Task: estimate the HSE06 result for near-interfacial oxygen vacancy in the Si$_4$O$_5$N$_2$/Si(001) system (0.3 Å into the amorphous Si4O5N2 from interface 1, total charge 0, reaction: Si-Si + H2O → Si-OH + H-Si) (remark: one path at one site in one model; an end point may not be fully relaxed; the path dips below its start; not checked against measurements).
Answer: IS energy referenced to the separated reactants, neutral site and gas-phase H$_2$O 1.24 eV

Task: estimate the rev-vdW-DF2 result for Pt ad-cluster of 4 atoms on a freestanding MoS$_2$ sheet one layer thick, lacking one in 16 of its top S atoms (lowest total energy among the structures sampled, no cluster-surface reaction) (remark: the same calculation in r2SCAN+rVV10 missed its lab check; the program warned about an electronic state).
Answer: cluster binding energy per atom with respect to atoms in vacuum (> 0 if bound) 4.57 eV

Task: estimate the HSE06 on r²SCAN+rVV10 geometries result for wurtzite AlN with Mg on 16.7% of the cation sites and Ta on 8.33% of the cation sites ((0001) film at +3% biaxial strain, one quasi-random Al36Mg8Ta4N48 cell, uniform polarization reversal through the layered hexagonal structure).
Answer: calculated E$_g$ (at the transition state) 1.66 eV

Q: What does harmonic transition-state theory on optB88-vdW//rev-vdW-DF2 give for the reaction CHCH2CHC* → CCH2CHC* + H* on Ru(0001) (remark: the same calculation in rev-vdW-DF2 missed its lab check on barriers)?
A: The base-10 logarithm of the forward reaction rate constant in s⁻¹ at 200 °C is 11.4, the base-10 logarithm of the forward reaction rate constant in s⁻¹ at 300 °C is 11.7, the base-10 logarithm of the forward reaction rate constant in s⁻¹ at 400 °C is 12.0 and the log₁₀(k_−1/s⁻¹), reverse step, per site with θ = 1 for each reacting adsorbate, T = 300 °C is 7.5.

Task: estimate the PBEsol ΔSCF on r²SCAN+rVV10 geometries result for a C atom (in C12H33N4Zr; bonded to 2 H, N and C; C-N 1.48 Å, C-C 1.51 Å) of reacted Zr(NEtMe)4 (turned into C12H33N4Zr (with H from the slab, on O)) on hydroxylated α-quartz SiO$_2$(0001) (9.7 geminal OH/nm²) (surface concentration Γ = 0.70 nm⁻²) (remark: not checked against measurements; other products may be lower).
Answer: core-level C 1s binding-energy shift (relative to C bonded to 2 H, N and C in gaseous Zr(NEtMe)4) 0.70 eV

Q: What does rev-vdW-DF2//r²SCAN+rVV10 give for the reaction Zn* + GeCl4(g) → [1 Ge in Zn's place, with 2 Cl adsorbed]* + ZnCl2(g) at a top Zn atom (originally bonded to 3 O) on unmodified (10$\bar{1}$0) surface of B4-type (wurtzite) ZnO (1.34 nm² surface cell) (remark: not checked against measurements)?
A: The ΔE of the conversion reaction is -1.62 eV.

Task: estimate the transition-state theory on ωB97M-V//r²SCAN+rVV10 result for dimethylbis(methylcyclopentadienyl)hafnium adsorbed on a full inhibitor layer of aniline (bound by aniline + OH* → C6H6N* + H2O; 4.2 per nm²), less one molecule per cell, on amorphous HfO2 with 6.7 OH per nm² (1.19 nm² cell, gas at 10 Pa) (remark: not checked against measurements; one patch of a glass that a learned potential made; with estimated vibrations).
Answer: log10 of the equilibrium site occupancy (fraction of sites) by the intact molecule at 250 °C, neglecting reactions -5.9

Task: estimate the r²SCAN+rVV10 result for RuO$_4$ on TiN(111) with the next N layer replaced by a full layer of O (molecularly adsorbed at 1.08 per nm²) (remark: not checked against measurements; an idealized termination; a bond of the surface opens).
Answer: electronic adsorption energy ΔE$_{ads}$, exothermic negative -3.16 eV

Q: What does DD-r²SCAN give for Mg on C's site in C in Fd-3m (in its lowest form at each charge)?
A: The isotropic elastic dipole in charge state -2 with the Fermi level at the VBM (positive for lattice expansion) is 32.9 eV.

Q: What does CCSD(T)//PBE0-D3(BJ) give for the gas-phase reaction B(vinyl)Cl2 → BHCl2 + C2H2 (remark: not checked against measurements)?
A: The enthalpy of activation, ΔH‡, at T = 298 K for one step is 253.6 kJ/mol.

Q: What does HSE06 on r²SCAN geometries give for an O atom (bonded to 1 In and 2 Ga; 3.64 Å from the defect) (the higher in coupling of 2 such) at interstitial H (charge -1; as a hydroxyl; nearest metals Ga at 2.5 Å, Ga at 2.6 Å, Zn at 2.6 Å, In at 2.8 Å and Ga at 2.8 Å) in amorphous In-Ga-Zn oxide (In:Ga:Zn = 1:2:1) (remark: such values missed their lab check; a learned potential made the glass; it may ionize in a larger cell; metals trap two of the electrons, and in HSE06 such forms are almost never as stable as charge +1)?
A: The nuclear quadrupole coupling constant C_Q of ¹⁷O is 5.53 MHz.

Q: What does LDA give for KNbO$_3$ (perovskite) (epitaxial (001) film, 0% in-plane biaxial strain, R3m symmetry, axes a$_{pc}$ ≤ b$_{pc}$) (remark: the same calculation in PBEsol on the r2SCAN+rVV10 structure missed its lab check)?
A: The ε$_∞$,aa is 5.86, the high-frequency dielectric constant along b is 5.86 and the ε^∞_cc is 5.83.

Task: estimate the ωB97M-V//ωB97X-D3(BJ) result for the gas-phase dissociative electron attachment e⁻ + GeCl2(NMe2) → GeCl(NMe2)⁻ + Cl (remark: not checked against measurements).
Answer: reaction threshold energy from thermochemistry at 0 K 1.40 eV

Q: What does r²SCAN+rVV10 give for a shorted capacitor of wurtzite AlN (0001) between IrAl(110) electrodes (8 cation planes thick, CsCl-type IrAl strained to fit the film, abrupt single-domain model, polarized from bottom to top, with one N moved from the film's outermost layer into the electrode at the top interface, one per 83 Å², neutral cell, planes counted from the interface that the polarization points away from) (remark: not checked against measurements; the electrode is strained by up to 5.8%)?
A: The out-of-plane polar off-centering of cations relative to anions in cation plane 7 is 0.59 Å and the out-of-plane polar off-centering of cations relative to anions in cation plane 8 is 0.64 Å.

Task: estimate the rev-vdW-DF2//r²SCAN+rVV10 result for the initially bare rutile TiO$_2$(110) surface at HCl coverage of 1.7 nm⁻² (1.15 nm² surface cell) (remark: sensitive to the slab's thickness).
Answer: vacuum level offset between the modified and unmodified surfaces (modified minus unmodified), referenced to the bulk-like region of the slab 0.19 eV

Task: estimate the PBE0-D3(BJ)//ωB97X-D3(BJ) result for the gas-phase dissociative electron attachment e⁻ + SnH3(NEt2) → SnH3 + NEt2⁻ (remark: not checked against measurements).
Answer: reaction threshold energy from thermochemistry at 0 K 1.79 eV

Task: estimate the ωB97M-V//PBE0-D3(BJ) result for the gas-phase reaction Zn(tfac)2 → Zn(tfac) + tfac (tfac: trifluoroacetylacetonato) (remark: not checked against measurements).
Answer: bond strength as the dissociation enthalpy at T = 298 K 422.8 kJ/mol, G(products) − G(reactants) at 298 K and 1 bar 358 kJ/mol, G(products) − G(reactants) at 500 K and 1 bar 312 kJ/mol and G(products) − G(reactants) at 700 K and 1 bar 266 kJ/mol

Task: estimate the RPBE on rescaled r²SCAN geometries result for cleavage fracture on (0001) planes in TaN in P$\bar{6}$m2, #187 (WC prototype, cleavage through the 1.44 Å interlayer gap, complementary Ta and N terminations) (remark: not checked against measurements; may be of another magnetic state).
Answer: relaxed work of separation W$_{sep}$ in the 1×1 surface cell (both surfaces combined) 6.74 J m-2, ideal work of separation W$_{sep}$ to create two unrelaxed surfaces 9.83 J m-2 and critical stress σ$_c$ for rigid cleavage, estimated at the r²SCAN peak-stress opening 81.4 GPa

Task: estimate the optB88-vdW//rev-vdW-DF2 result for (CH3)3CNH2 adsorbed on Si-terminated Mo5Si3(110) (remark: the same calculation in rev-vdW-DF2 missed its lab check on binding energies).
Answer: free energy of adsorption with harmonic vibrational contributions at 200 °C and 10 Pa 0.23 eV, free energy of adsorption with harmonic vibrational contributions at 300 °C and 10 Pa 0.50 eV and free energy of adsorption with harmonic vibrational contributions at 400 °C and 10 Pa 0.76 eV

Q: What does LAK on r²SCAN geometries give for an O atom (bonded to 2 In and 1 Zn; 2.73 Å from the defect) at an O vacancy holding two H (charge 0; as two H on metals; the missing O was bonded to 2 In and 2 Zn; nearest metals Zn at 1.9 Å, In at 2.2 Å, Zn at 2.5 Å, In at 2.5 Å and Zn at 3.0 Å) in amorphous In-Ga-Zn-O (In:Ga:Zn = 3:1:1) (remark: such values missed their lab check; a learned potential made the glass; the sign means little, as η is near 1)?
A: The nuclear quadrupole coupling constant C_Q of ¹⁷O is -2.77 MHz.

Task: estimate the ωB97M-V//ωB97X-D3(BJ) result for the gas-phase dissociation In(NMe2)3⁻ → In(NMe2)2 + NMe2⁻ (remark: not checked against measurements).
Answer: reaction energy for dissociation at 0 K 2.76 eV

Task: estimate the r²SCAN+rVV10 result for the reaction O-H* + B2H6 → O-B2H5* + H2 on a-Al$_2$O$_3$ with an OH site density of 7.2 sites/nm² (1.11 nm² supercell) (remark: one patch of a glass that a learned potential made; other bonds change too; the slab has a lower form).
Answer: H-H separation at the saddle point (bond formed in the reaction) 0.79 Å, B–O separation at the saddle point for the bond that forms 1.35 Å, O–H separation at the saddle point for the bond that breaks 1.76 Å, B–H separation at the saddle point for the bond that breaks 1.67 Å, lower bound on the magnitude of the imaginary vibrational frequency at the transition state 175 cm⁻¹ and zero-point vibrational energy (ZPVE) correction to the transition-state energy vs separated reactants -0.11 eV

Task: estimate the r2SCAN result for an O atom (bonded to 1 Ga and 2 Zn; 3.38 Å from the defect) at an O vacancy (charge +2; the missing O was bonded to 2 Ga and 1 Zn; nearest metals Zn at 2.6 Å, Ga at 2.9 Å, Ga at 3.0 Å, Ga at 3.1 Å and Ga at 3.2 Å) in a-GaZnO (Ga:Zn = 2:1) (remark: not checked against measurements; a learned potential made the glass; without the cell's charged background, about 0.2 eV higher per unit of positive charge; with the core hole its sign may differ).
Answer: initial-state ΔBE(O 1s) vs. the O mean in the defect-free film -0.27 eV and defect-induced initial-state shift in the O 1s binding energy of the same atom 0.24 eV

Q: What does LDA give for m-phase Hf$_{0.5}$Zr$_{0.5}$O$_2$ (P21/c), W dopant at 12.5% of cation sites, compensating cation vacancies at 6.25% of cation sites (zero stress, one Zr$_{14}$Hf$_{12}$W$_4$O$_{64}$ special quasirandom structure (SQS)) (remark: not checked against measurements; the polar phase is strongly distorted)?
A: The E − E_Pca2_1 is -77.3 meV per formula unit.

Task: estimate the r2SCAN result for an O atom (neighbours In at 2.04 Å (which has 5 O), In at 2.14 Å (5 O), In at 2.18 Å (5 O), In at 2.19 Å (6 O); 3.24 Å from the defect) at an O vacancy holding one H (charge +1; as H on metal; the missing O was bonded to 3 In; nearest metals In at 2.0 Å, In at 2.2 Å, In at 2.5 Å, In at 3.2 Å and In at 3.7 Å) in amorphous-phase In$_2$O$_3$ (remark: such values missed their lab check; a learned potential made the glass; the sign means little, as η is near 1).
Answer: nuclear quadrupole coupling constant C_Q of ¹⁷O 1.64 MHz and η (EFG) 0.98

Task: estimate the DD-RSH-CAM result for the point defect Si$_{\mathrm{Se}}$ in 2H-WSe$_2$.
Answer: ZPL energy for electron capture by the 0 charge state 0.92 eV, structural relaxation energy after a defect of charge 0 captures an electron 0.27 eV, mean phonon energy of the q → q − 1 electron-capture transition with q = 0 34 meV, HR factor S, lower limit (e⁻ capture, charge state 0) 7.7, classical barrier for electron capture by multiphonon emission at a center of charge 0 0.40 eV and peak photon energy emitted if electron capture by the 0 charge state is radiative 0.65 eV

Q: What does ωB97X-D3(BJ) give for gaseous SiMe2(OSiH3)⁻ (singlet, anion of: dimethyl(siloxo)silicon)?
A: The zero-point energy is 2.776 eV.

Task: estimate the ωB97M-V//ωB97X-D3(BJ) result for VCl$_3$I⁻(g) → VCl$_3$(g) + I⁻(g) (remark: not checked against measurements; unsure, as CCSD(T) disagrees).
Answer: reaction energy for dissociation at 0 K 2.76 eV

Task: estimate the RPBE//rev-vdW-DF2 result for the reaction (CH3)3CNH2* → CH3C(CH2)(CH3)NH2* + H* on Rh(111) (remark: not checked against measurements).
Answer: reaction energy E$_{rxn}$, non-interacting separate adsorbates 0.28 eV

Task: estimate the r²SCAN with a full core hole result for an O atom (neighbours Ga at 1.81 Å (which has 4 O), Zn at 1.93 Å (4 O), Zn at 1.98 Å (4 O)) in amorphous In-Ga-Zn-O (In:Ga:Zn = 2:1:1) (quenched sample no. 3, free of defects, convolved with a 1 eV broadening function, energies calibrated on the observed peak of ZnO) (remark: not checked against measurements; a learned potential made the glass).
Answer: O K-edge absorption intensity at the top of peak 1 of 3 (as a cross section) 1.09 Mb, σ$_{abs}$ at O K-edge peak 2 of 3 0.58 Mb and peak absorption cross section σ$_{peak}$ at the oxygen K edge (3rd peak out of 3) 0.39 Mb

Task: estimate the PBEsol + Boltzmann transport with a constant relaxation time result for KCu4Se3 in P4/mmm (r2SCAN structure) (remark: the same calculation in r2SCAN missed its lab check on Hall coefficients for a constant mean free path; so anisotropic that a polycrystal's value can lie far from the mean).
Answer: ordinary low-field Hall coefficient R$_H$ for B ∥ a at 295 K (negative for electrons) 11.8 ×10⁻¹⁰ m³/C, initial slope dρ_H/dB of the ordinary Hall resistivity at 295 K for B ∥ c (negative if electron-like) 2.11 ×10⁻¹⁰ m³/C and direction-averaged ordinary low-field Hall coefficient R$_H$ at 295 K (negative for electrons) 8.58 ×10⁻¹⁰ m³/C

Task: estimate the r²SCAN+rVV10 result for non-polar orthorhombic (Pbcn) HfO2 with Mg on 3.12% of the cation sites and compensating vacancies on 1.56% of the O sites (clamped to the polar phase's (001) plane at 0% biaxial strain, in its own lowest orientation, one quasi-random Hf31MgO63 cell) (remark: not checked against measurements).
Answer: shortest pseudocubic lattice parameter 5.015 Å, b$_{pc}$ (a$_{pc}$ ≤ b$_{pc}$ ≤ c$_{pc}$) 5.223 Å and longest pseudocubic lattice parameter 5.587 Å